Q: What does DFT-r2SCAN give for Cu substituting for Ni at the (011) twin boundary in MnP-type NiSi (substituting for Ni 3.1 Å from the boundary plane, one solute atom per 0.66 nm²) (remark: not checked against measurements)?
A: The segregation energy relative to a substitutional site in bulk NiSi (negative = favorable segregation) is 0.00 eV.